Computed values

AgScS2 in C2, no. 5 was studied in r2SCAN, where its me* equals 0.73 m_0.
Al2CuLiSe4 in I-42m, no. 121 was studied in sX-LDA, where its me* equals 0.21 m_0.
AlB3SbAs3 in Pm, no. 6 was studied in LDA (remark: doubtful), where its me* equals 0.43 m_0.
Zr2HfS6 in C2/m, no. 12 was studied in mBEEF (remark: doubtful), where its me* equals 0.71 m_0.
Within HSE06, Hf2La2O7 in C2/m, no. 12 is found to have a me* of 0.50 m_0.
Within r2SCAN+D3(BJ)-ATM, PoTe3Cl4 in Cm, no. 8 is found to have a me* of 0.24 m_0.
Within rVV10, La4Pt4IBr3 in Cm (remark: doubtful: two programs disagree under rVV10) is found to have a me* of 2.06 m_0.
ordered MgS0.25Te0.75 in Cm, no. 8 was studied in r2SCAN+SOC, where its me* equals 0.24 m_0.
ZnCs2F4 in I4/mmm, no. 139 was studied in r2SCAN+D4+SOC, where its me* equals 0.46 m_0.
Within HLE16, BaKSF in P4/nmm, no. 129 is found to have a me* of 1.13 m_0.
Within r2SCAN, BeCaSi2As4 in I-4, no. 82 (remark: doubtful) is found to have a me* of 0.26 m_0.
Within PBEsol, Ga5Al3Sb7As in Pm is found to have a me* of 0.03 m_0.
Zn4CdSeTe4 in R3m, no. 160 was studied in PBEsol, where its me* equals 0.08 m_0.
NaAlS2 in R-3m was studied in HSE06, where its me* equals 0.28 m_0.
Within r2SCAN+D4, AgKRbSb in Ama2, no. 40 is found to have a me* of 0.45 m_0.
Within LDA, Sc2BiLaO6 in R3, no. 146 is found to have a me* of 0.65 m_0.
Sr4SSe3 in P4/mmm was studied in r2SCAN (remark: doubtful), where its me* equals 0.40 m_0.
CsInO2 in R-3m was studied in r2SCAN, where its me* equals 0.31 m_0.
Within PBEsol, Al4GaBP6 in Cm, no. 8 is found to have a me* of 0.38 m_0.
Within PBEsol, Zn3Pb2S3Se2 in R3m, no. 160 is found to have a me* of 0.70 m_0.
Within r2SCAN+rVV10, In3Tl2Cl2Br3 in Cm, no. 8 is found to have a me* of 0.29 m_0.
CaS2 in I4/mcm, no. 140 was studied in PBEsol, where its me* equals 0.56 m_0.
Within r2SCAN+D4, CuCsClBr in Cmcm, no. 63 is found to have a me* of 0.34 m_0.
Within EV93, BiZnSr2As in Cmc21, no. 36 (remark: doubtful: the gap is so narrow that the bands may be inverted) is found to have a me* of 0.55 m_0.